Computed values

Q: What does r²SCAN give for hexagonal SnAuLi (space group P6_3/mmc)?
A: The formation energy from the elements is -0.43 eV/atom.

Q: What does r2SCAN+rVV10 give for LiInH4 (space group I41/a)?
A: The volume is 10.9 Å³ per atom.

Q: What does HSE give for LiTbW2O8 (space group P2) (remark: 4f levels left out)?
A: The calculated electronic band gap is 4.98 eV.

Q: What does r²SCAN give for BiTaO4 (space group I41/a)?
A: The magnetic moment is 0.00 Bohr magnetons per atom.

Q: What does HSE give for AgTiI5 (space group I-4)?
A: The calculated min. direct gap is 1.96 eV.

Q: What does GGA-PBEsol give for rhombohedral NiLiSb (space group R-3m) (wavelength: 633, thickness: 10)?
A: The average C_abs/V of a small sphere in water (λ = 700–1350 nm) is 6.8 μm² per μm³ and the ⟨ε_2^inter⟩ (λ = 800–2500 nm) is 26.6.

Q: What does HSE give for monoclinic bismuth arsenate (BiAsO4) (space group P2_1/c)?
A: The calculated electronic band gap is 4.82 eV.

Q: What does GGA-PBE give for cubic Tl2YCa (space group Fm-3m)?
A: The volume is 28.4 Å³ per atom.

Q: What does r²SCAN give for tetragonal Ti2PbBaO6 (space group I4mm)?
A: The volume is 13.0 Å³ per atom.

Q: What does r²SCAN give for cubic Na2CsAs (space group Fm-3m)?
A: The volume is 28.7 Å³ per atom.

Task: estimate the r²SCAN result for ScCu2Al (space group Fm-3m).
Answer: 300 K resistivity of 8-nm-wide square nanowires calculated with the r²SCAN functional 22.3 μΩ cm

Q: What does the Bethe-Salpeter equation (on r2SCAN's bands) give for orthorhombic RbCl3 (space group Pnma)?
A: The lowest singlet exciton binding energy from the Bethe–Salpeter equation is 2.570 eV, the first bright exciton energy above S_1 is 1646 meV, the splitting between the lowest singlet and the first non-dark singlet is 921 meV, the first bright exciton's total oscillator strength is 0.15 per nm³, the oscillator strength f of the lowest-energy bright exciton, maximized over light polarization is 0.4 per nm³ and the singlet–triplet energy gap ΔE_ST is 663.2 meV.

Task: estimate the GGA-PBEsol result for ThSi2-type yttrium disilicide.
Answer: magnetic moment 0.00 Bohr magnetons per atom

Task: estimate the r²SCAN result for hexagonal PdLaP (space group P6_3/mmc).
Answer: volume 21.1 Å³ per atom

Q: What does r2SCAN, from the optical spectrum give for tetragonal Cu4KS3 (space group P4/mmm) (wavelength: 2480, thickness: 10)?
A: The free-carrier plasma frequency ω_p is 2.23 eV.

Q: What does r2SCAN+D4 give for orthorhombic GaTeI (space group Pnma)?
A: The smallest energy separation to the next band among states near the valence band maximum is 0.00 eV, the minimum eigenvalue of the hole effective-mass tensor is 0.37 m_0, the largest principal effective mass of holes is 47.35 m_0, the VB1–VB2 splitting at the VBM is 0.03 eV and the avg. intralayer electron eff. mass is 0.31 m_0.

Q: What does HSE give for BiSeI (space group Pnma)?
A: The calculated electronic band gap is 2.19 eV.
In experiments on it, the band gap is 1.32 eV (SbSI type).

Task: estimate the GW (G0W0@r2SCAN) result for rhombohedral indium monosulfide (InS) (space group R3m) (start: r²SCAN).
Answer: calculated electronic band gap 1.83 eV
In experiments on InS (β, orthorhombic, Pnnm), the band gap is 2.07 eV (indirect).

Q: What does r²SCAN give for orthorhombic NbTa2N5 (space group Cmcm)?
A: The indirect exciton binding energy including ionic screening is 0.0019 eV, the lowest exciton binding energy including phonon screening is 0.0019 eV, the radius of the lowest-energy exciton including ionic screening is 73.3 Å, the phonon-screening-induced relative reduction in E_b of the lowest exciton is 95 % and the energy below which phonons contribute 90% of the ionic screening is 112 meV.

Task: estimate the r2SCAN+rVV10, from the Fermi surface result for Li2PtF (space group P63/mmc).
Answer: mean plasma frequency 5.69 eV

Task: estimate the HSE result for cubic InPdTiLi (space group F-43m).
Answer: calculated min. direct gap 1.38 eV

Q: What does r²SCAN give for CsSb(BO3)2 (space group R-3c) (remark: without LO-TO splitting)?
A: The highest-frequency Γ mode without LO–TO splitting is 1241 1/cm.

Task: estimate the r²SCAN result for rhombohedral Al4Pd2Li (space group R-3m).
Answer: optical transmission window width above the lowest-energy plasmon 0.00 eV, hyperbolic bandwidth 0.00 eV, chroma √(a*² + b*²) 39, lightness L* 78, redness (a*) 27 and b* value 28

Task: estimate the r2SCAN+rVV10 result for tetragonal TmAgS2 (space group I4_1md).
Answer: ferroelectric double-well depth 2.7 meV atom⁻¹ and polarisation reversal barrier 2.7 meV atom⁻¹